Simulation summary

According to DD-RSH-CAM, Lu2MgO4 (space group Fd-3m) has a computed band-gap energy of 7.27 eV.
At the PBEsol+U level, LaCoPoO6 (space group P312) (+3% biaxial strain in the (0001) plane) shows a computed band-gap energy of 1.10 eV.
According to r2SCAN meta-GGA, PbSrTeO6 (space group P312) ([0001]–[11-20] shear strain: +1.5%) has a computed band-gap energy of 2.33 eV.
At the HSE06 hybrid DFT level, Heusler SnPd2Hf (+1.6% (001) biaxial strain, out-of-plane dimension fixed) shows a computed band-gap energy of 0.00 eV.
At the HSE12s level, AlAu2BaGe (space group F222) shows a computed band-gap energy of 0.00 eV.
According to HSE12s+SOC, SiGeSb (space group P-3m1) has a computed band-gap energy of 0.00 eV.
According to HISS, CuPtCd4 (space group P4/mmm) has a computed band-gap energy of 0.00 eV.
According to HSE06 hybrid DFT, Cd2SrRb2S4 (space group C2/m) (+2% (001) biaxial strain, out-of-plane dimension fixed) has a computed band-gap energy of 2.68 eV.
According to PBEsol+DMFT, Cu8Co (space group I4/mmm) (on the lattice of Cu8Al) has a computed band-gap energy of 0.00 eV.
According to HSE06 hybrid DFT, IrRh2Zn (space group I-4m2) has a computed band-gap energy of 0.00 eV.
According to WC, CdK2SiSe4 (space group I-42m) (keeping the K2CdSiTe4 lattice) has a computed band-gap energy of 1.64 eV.
At the QSGW level, ordered Sc0.75Al0.25N (space group Pm-3m) (at p = 20 GPa) shows a computed band-gap energy of 1.31 eV.
According to MS0, AuLuO (space group P4/nmm) has a computed band-gap energy of 0.00 eV.
According to mBEEF, NaBiSe2 (space group R-3m) has a computed band-gap energy of 1.50 eV.
At the DD-PBE0+SOC level, CaNb2O6 (space group C2/m) shows a computed band-gap energy of 6.07 eV.
According to HSE06 hybrid DFT, AgCo2Zr2 (space group Immm) (+1.5% (001) biaxial strain, out-of-plane dimension fixed) (remark: doubtful: it relaxed to a cell whose proportions differ from the given one's by over 8%) has a computed band-gap energy of 0.00 eV.
According to HSE03, Co2TaB2 (space group I4/mmm) (-2.25% (110) biaxial strain, out-of-plane dimension fixed) has a computed band-gap energy of 0.00 eV.
According to SCAN, Ir7Fe (space group Fm-3m) (remark: not the ground state) has a computed band-gap energy of 0.00 eV.
At the HSEsol level, VWS3Se (space group P3m1) shows a computed band-gap energy of 0.00 eV.
According to BEEF-vdW, MoNi6In (space group P4/mmm) has a computed band-gap energy of 0.00 eV.
According to WC, ordered In0.25Ga0.25Al0.5P (space group Amm2) has a computed band-gap energy of 1.30 eV.
According to HISS, ordered ZrAgGa0.5Al0.5 (space group P-6m2) has a computed band-gap energy of 0.00 eV.
At the HSE06 hybrid DFT level, La3Na3S3Te2Se (space group Cm) shows a computed band-gap energy of 2.59 eV.
According to DFT-LDA, ordered In0.4Ga0.6As0.8Sb0.2 (space group R3m) ((0001) biaxial strain, ε = -2%) has a computed band-gap energy of 0.00 eV.
According to DFT (PBEsol), strontium oxide (space group P6_3/mmc) (initialized in the P63/mmc phase) has a computed band-gap energy of 2.62 eV. Experimentally, SrO (Fm-3m) has a band gap of 5.77 eV.
At the HSE06 hybrid DFT level, Zn3Cu (space group I4/mmm) shows a computed band-gap energy of 0.00 eV.
At the HISS level, ordered AuGaSe1.5Te0.5 (space group R3m) (keeping the Tl2Ga2Se3Te lattice) shows a computed band-gap energy of 0.00 eV.
According to r2SCAN meta-GGA, Li2ZnSnSeTe3 (space group Cm) has a computed band-gap energy of 0.80 eV.
At the HSE06 hybrid DFT level, Li4Sr3SnPbN6 (space group Cm) shows a computed band-gap energy of 2.06 eV.
According to HSE06 hybrid DFT, GaIrMgSr (space group R3m) has a computed band-gap energy of 0.00 eV.
According to DFT (PBEsol), Pt2AuCu (space group P4/mmm) (on the lattice of Ni2AuCu) has a computed band-gap energy of 0.00 eV.
At the AM05 level, Hf3Ba4O10 (space group I4/mmm) (at p = 4 GPa) shows a computed band-gap energy of 3.66 eV.